Calculated properties

We ran CCSD(T)//ωB97X-D3(BJ) on the reaction MgI(g) + e⁻ → Mg⁺(g) + I⁻(g) + e⁻ (remark: not checked against measurements) and found that its Eth (thermochemical, 0 K) is 6.53 eV.
When originally adsorbate-free β-Si3N4(10-10) with 4.5 × 10¹⁴ N atoms/cm² each replaced by 3 Cl (periodic surface cell, 1.32 nm² in area) is calculated with r2SCAN+rVV10 (remark: a rebuilt layer, which a real surface needn't reach), the initial mean Bader charge of surface Si later bonded to 1 added Cl is 3.12 e, the post-modification mean Bader charge of surface Si bound to 1 added Cl is 3.17 e, the mean d(Si–N) of intact back bonds, pre-modification, surface Si receiving 1 added Cl is 1.650 angstrom and the mean Si–N back-bond length after modification, intact back bonds of surface Si bonded to 1 added Cl is 1.735 angstrom.
We ran r2SCAN on interstitial Cu at the Σ5 (001) twist grain boundary in diamond-cubic Si (most stable interstitial site, charge +1, one solute atom per 1.48 nm²) (remark: not checked against measurements; no finite-size charge correction) and found that its ΔE_seg from a bulk Si interstitial site (negative = attractive) is -0.62 eV.
We ran r2SCAN on the In-Zn complex formed by replacing two Ag atoms with one In and one Zn in Ag (Fm-3m, no. 225) (5.03 Å pair in a 108-site cell, parent sites 5.03 Å apart, 2 host atoms common to both first shells) (remark: this method missed its lab check on indium's pairs in Cu and Ag) and found that its E_bind (> 0 attractive, < 0 repulsive) is 0.008 eV.
We ran HISS on cobalt on the gallium site in ZnGaInO4 (P2/m, no. 10) (ordered cations, spin moment of 4 μB in the 0 charge state and 3 μB in the -1 charge state) and found that its generalised configuration coordinate offset ΔQ between the 0 and -1 charge states is 2.36 amu^½ Å and its max. atomic displacement, 0/-1 is 0.17 angstrom.
When the reaction ZnEt2 → C4H9Zn* + H* (by C-H scission, with the H going to the surface's N; ZnEt2 = diethylzinc) on bare TiN(100) (1.16 nm² cell) is calculated with rev-vdW-DF2//r2SCAN+rVV10 (remark: r2SCAN+rVV10 missed its lab check on barriers), the Ea from the adsorbed state is 1.35 eV and the ΔETS (vs. separated reactants) is 0.43 eV.
When O atoms dispersed at random in the lattice interstices of MoSi2 (I4/mmm, no. 139) (mean over directions with stationary atoms, 5.8 defects for every 100 sites of the host lattice) is calculated with PBEsol + Kubo-Greenwood (remark: not checked against measurements; the extrapolation to zero broadening is over 20% unsure; the cells have too few levels near the Fermi level for a sure extrapolation; the true value may be far higher, owing to localization; the host has few or slow carriers, so it may be off severalfold), the residual (zero-temperature) resistivity is 431 uOhm cm and the residual resistivity per unit defect concentration is 74 μΩ cm per % of sites.
When Ti on Hf's site in HfZrO4 (Pc) (polar orthorhombic phase, Hf and Zr in alternate (001) planes, charge 0, atom: O with 1 Hf at 2.08 Å, 2 Zr at 2.09 to 2.21 Å and 1 Ti at 2.41 Å, 2.4 Å from the defect) is calculated with r2SCAN ΔSCF (remark: such values missed their lab check), the O 1s core-level shift relative to the same site in the perfect crystal is -0.34 eV, the O 1s XPS chemical shift vs. the mean of all oxygen sites in the defect-free crystal is -0.11 eV, the O 1s BE shift due to initial-state effects, relative to the same lattice site in the pristine bulk is -0.22 eV and the ΔEB(O 1s) due to final-state effects (vs. the same site in the pristine host) is -0.12 eV.
We ran r2SCAN on N_O in amorphous In-Zn oxide (In:Zn = 1:1) (charge -1, as a nitride ion, with N bonded to Zn at 1.87 Å, Zn at 1.90 Å, Zn at 2.06 Å, In at 2.12 Å) (remark: a learned potential made the glass) and found that its highest harmonic frequency from a partial Hessian of the defect atoms only is 651 cm⁻¹ and its Bader charge q_Bader of that N is -1.47 e.
When one Xe atom in C96H54 model of a-C:H at 36 at% H (at the limiting aperture of a single model cell, centered 1.63 Å from the closest atom of the undeformed glass, with a nearest contact of 2.22 Å from diffusant Xe to network H) is calculated with PBE0-D3(BJ) on r2SCAN+rVV10 geometries (remark: not checked against measurements; the glass is a bond-switching model), the overall permeation barrier along the optimal minimum-energy path (MEP) through the glass, referenced to the isolated gas species is 3.48 eV and the activation energy for diffusion, from the most stable site to the top of the easiest path through the glass is 3.95 eV.
When an initially uncovered monoclinic-phase HfO2 (-111) facet following adsorption of 3.1 HBr per square nanometre (periodic surface cell, 1.31 nm² in area) is calculated with r2SCAN+rVV10 (remark: a rebuilt layer, which a real surface needn't reach), the shift of the vacuum level from the unmodified surface, relative to the potential deep in the slab is 0.43 eV.
When Mo((CH3)3CN)2(N(CH3)2)2 adsorbed on Mo(110) precovered with 9.1 NH per nm² (slab area 1.75 × 10⁻¹⁴ cm² per cell) is calculated with rev-vdW-DF2 (remark: it may split as it lands), the sum of net atomic Bader charges over the adsorbate is -0.09 e, the ΔΦ (after minus before adsorption) is -0.06 eV and the highest harmonic vibrational frequency of the adsorbate is 3050 cm⁻¹.
We ran PBE0-D3(BJ) on the gas-phase reaction GaH2(CF3) → GaH + CHF3 and found that its absolute value of the TS imaginary frequency is 1012 cm⁻¹, its Ga-H distance of the breaking bond at the TS is 1.547 angstrom, its Ga-C distance of the breaking bond at the TS is 2.470 angstrom and its d(C-H) of the forming bond in the transition state is 1.824 angstrom.
When BuPO3H2 adsorbed on amorphous SiO2 with 4.1 Si-CH3 per nm² (molecular adsorption, coverage 0.69 nm⁻²) is calculated with r2SCAN+rVV10 (remark: not checked against measurements; one small patch, and a learned potential made the glass), the ΔE_ads (negative means binding) is -0.96 eV.
When the gas-phase reaction InH2(vinyl) → InH3 + C2H2 is calculated with ωB97M(2)//PBE0-D3(BJ) (remark: not checked against measurements), the ΔrH(298 K) is 155.6 kJ/mol.
When gaseous Mo(NtBu)(NMe2) (name: (tert-butylimido)(dimethylamido)molybdenum) is calculated with ωB97M-V without VV10//ωB97X-D3(BJ) (remark: not checked against measurements), the average static electronic dipole polarizability is 22.5 Å³.
We ran RPBE//r2SCAN+rVV10 on the reaction GeCl2(g) → GeCl2* (addition to dangling bonds; the Ge atom bridges the two sites) at neighbouring atoms of two dimers in one row (bare Ge and bare Ge) on clean germanium (001) surface with a 2×1 reconstruction (slab model with a 2.56 nm² lateral cell) (remark: not checked against measurements) and found that its reaction energy relative to the separated reactants is -0.66 eV.
We ran HSE06 on r2SCAN+rVV10 geometries on tetragonal (P42/nmc) HfO2 with La on 3.12% of the cation sites and Ta on 3.12% of the cation sites (stress-free, one quasi-random Hf30LaTaO64 cell) (remark: the same calculation in r2SCAN+rVV10 missed its lab check; the tetragonal cell is distorted, and is tetragonal only on average) and found that its relative energy with respect to the ferroelectric Pca2_1 phase is 61.7 meV per formula unit.
When the gas-phase abstraction Al(CH3CH(CH3)O)(CH3)2 + CH3 → Al(CH3C(CH3)O)(CH3)2 + CH4 is calculated with PBE0-D3(BJ)//ωB97X-D3(BJ) (remark: the same calculation in ωB97M-V missed its lab check on activation energies), the activation enthalpy at 298 K relative to the separated reactants on the doublet surface is 13.2 kJ/mol.
When one additional H atom incorporated in an amorphous Ir45Ta55 matrix (averaged over structural models, half occupation of the deepest site at equilibrium with ideal-gas H2) is calculated with RPBE on rescaled r2SCAN geometries (remark: the same calculation in r2SCAN missed its lab check on diffusion barriers; a learned potential made the glass), the log₁₀(p/bar) of the gas at 25 °C is -0.7, the log₁₀(p/bar) of the gas at 100 °C is 0.9 and the log₁₀(p/bar) of the gas at 400 °C is 3.6.
When Ta(NH2)I4* → Ta(HI)(NH)I3* on the N-terminated ε-TaN(10-11) surface is calculated with harmonic transition-state theory on RPBE//rev-vdW-DF2 (remark: the barrier may be far too high, as the path may not begin at the reactant's lowest pose; only an estimate, as no saddle converged; a reactant or product has no intact minimum), the log10 of the rate constant of the forward reaction in s⁻¹ at 200 °C is -18.5, the log10 of the rate constant of the forward reaction in s⁻¹ at 300 °C is -12.8 and the log10 of the rate constant of the forward reaction in s⁻¹ at 400 °C is -8.7.
When single Ru atom on defective monolayer h-BN (divacancy, free-standing) is calculated with HSE06+rVV10 on r2SCAN+rVV10 geometries (remark: the same calculation in r2SCAN+rVV10 missed its lab check; the saddle is unconfirmed), the energy at the top of the pass-through barrier, relative to the atom far from the sheet is -7.19 eV and the saddle-point energy for permeation through the sheet, relative to an adatom on the pristine sheet is -6.39 eV.
We ran transition-state theory on rev-vdW-DF2//r2SCAN+rVV10 on MoCl5 adsorbed on a full inhibitor layer of HCOOH (bound by HCOOH + OH* → CHO2* + H2O; 4.5 per nm²), less one molecule per cell, on a-Al2O3 slab with 7.2 surface OH per nm² (1.11 nm² periodic slab, gas held at 10 Pa) (remark: not checked against measurements; one patch of a glass that a learned potential made; the slab has a lower form; with estimated vibrations) and found that its log10 of the equilibrium fractional coverage by the intact molecule at 400 °C, ignoring reactions is -3.7.
We ran ωB97M-V/C-PCM//B3LYP-D4 on the aqueous-phase H2O2 oxidation of the Si-Si bond in SiH2-Si on a silicon (100) surface modeled by an edge of a ten-atom silicon cage with H termination (1 M etchant, +3 explicit H2O, multi-step oxidation) (remark: this method missed its lab check; a lower path may exist) and found that its maximum Gibbs energy rise from the reactants or any minimum to a later transition state at 25 °C is 142.0 kJ/mol and its decadic logarithm of the Eyring–Polanyi rate per bond in s⁻¹ at 25 °C with etchant at 1 mol dm⁻³ is -12.1.
We ran PBEsol on WSi2 (I4/mmm) (C11b structure, under a constant hydrostatic pressure of 4 GPa, in tension along [001], other stresses relaxed, stress and strain counted from the hydrostatic state) (remark: past the first instability in r2SCAN) and found that its true tensile stress at 10% strain is 34.4 GPa, its true tensile stress at 12.5% strain is 37.6 GPa, its true tensile stress at 15% strain is 39.2 GPa, its true tensile stress at 17.5% strain is 40.1 GPa, its true tensile stress at 20% strain is 39.8 GPa and its true tensile stress at 22.5% strain is 39.0 GPa.
We ran PBEsol + Boltzmann transport with a constant relaxation time on InMgLi2 (Fm-3m, no. 225) (r2SCAN-optimized geometry) (remark: the same calculation in r2SCAN missed its lab check on Hall coefficients for a constant mean free path) and found that its ordinary RH at 295 K (low-field limit, negative if electron-like) is 0.725 ×10⁻¹⁰ m³/C.
We ran ωB97M-V/SMD//B3LYP-D4 on the aqueous oxidation of the Ge-Ge bond of GeH2(OH)-GeH3 (a cluster model of germanium) by HO2⁻ (3 further explicit waters, etchant at 1 mol/L, one-step oxidation) (remark: this method missed its lab check) and found that its electronic energy of the reactant complex relative to the isolated reactants is -40.4 kJ/mol, its electronic energy of the transition state relative to the separated reactants (2 Ge-O bonds form, Ge-Ge breaks, O-O breaks and H transfer) is 32.5 kJ/mol and its electronic energy of the post-reaction complex with respect to the separated reactants is -409.4 kJ/mol.
We ran LAK on Pt2Mo (Immm, no. 71) (remark: not checked against measurements; the lattice has imaginary phonons at 295 K in one or more functionals) and found that its Sharvin conductance per unit area through the (001) plane is 0.604 ×10¹⁵ S/m², its Sharvin conductance per unit area through the (100) plane is 1.23 ×10¹⁵ S/m², its Sharvin conductance per unit area through the (010) plane is 0.752 ×10¹⁵ S/m², its Sharvin conductance per unit area through the (110) plane is 1.09 ×10¹⁵ S/m², its Sharvin conductance per unit area through the (101) plane is 1.19 ×10¹⁵ S/m² and its Sharvin conductance per unit area through the (011) plane is 0.722 ×10¹⁵ S/m².
We ran B2GP-PLYP-D3(BJ)//ωB97X-D3(BJ) on the gas-phase dissociative electron attachment e⁻ + NiF(dmap) → Ni(dmap) + F⁻ (dmap: 1-dimethylamino-2-propoxo) (remark: not checked against measurements; spin-contaminated; an electronic state is unsure) and found that its Eth (thermochemical, 0 K) is 2.58 eV.
When the reaction Al(CH3)2(Cp)* → Al(CH3)2* + (Cp)* on Al/Co-terminated CoAl(110) is calculated with harmonic transition-state theory on optB88-vdW//rev-vdW-DF2 (remark: the same calculation in rev-vdW-DF2 missed its lab check on barriers; a lower path, on which other bonds change too, may exist; further bonds break past the saddle), the log10 of the rate constant of the forward reaction in s⁻¹ at 200 °C is 10.7, the log10 of the rate constant of the forward reaction in s⁻¹ at 300 °C is 11.1, the log10 of the rate constant of the forward reaction in s⁻¹ at 400 °C is 11.3, the log10 of the reverse reaction rate per site in s⁻¹ at unit coverages and 300 °C is 2.7 and the log10 of the reaction probability per gas-surface collision at 300 °C is 0.0.
We ran scalar-relativistic MP2 on an isolated H⁰–Re⁰ atom pair (ΔE = E_pair − ΣE_atom, lowest electronic state identified) (remark: not checked against measurements) and found that its interaction potential at an internuclear distance of 0.3 Å is 503.0 eV, its interaction potential at an internuclear distance of 0.35 Å is 345.9 eV and its interaction potential at an internuclear distance of 0.4 Å is 245.7 eV.
We ran r2SCAN+rVV10 on the band of the Ti-F stretch of F bonded to Ti (mixed with the motion of the slab's own bonds; one mode per cell) on fluorinated rutile TiO2(110), with 5.2 terminal F and 5.2 bridging F per nm² (1.1 nm² cell) (remark: one of several forms of this termination) and found that its ⟨d⟩ of the stretching bonds is 1.754 angstrom, its longitudinal Cartesian force constant between the bonded atoms is 23.6 eV/Å² and its contribution of the assigned motion to the band is 77 %.